## HfSn3O8 (space group C2/m)
DFT-r2SCAN results
mean electron mass: 0.30 electron masses

## BaCu2Se2 (space group Pnma), +1.2% biaxial strain in the (001) plane
DFT-r2SCAN results
mean electron mass: 0.20 electron masses

## BN (space group F-43m)
GFN1-xTB (tight binding) results
mean electron mass: 0.92 electron masses

## CsInS2 (space group R-3m), on the lattice of CsScS2
AK13 results
mean electron mass: 0.55 electron masses

## BaSr2GaO4F (space group I4/mcm)
DFT-r2SCAN results
mean electron mass: 0.41 electron masses

## C10H14O4Pt (space group P-1), at 4 GPa
r2SCAN+D3(BJ)-ATM+SOC results
mean electron mass: 2.04 electron masses

## Ba3ZrTi2O9 (space group P-3m1)
AM05 results
mean electron mass: 0.57 electron masses

## gahnite (ZnAl2O4)
MGGAC results
mean electron mass: 0.38 electron masses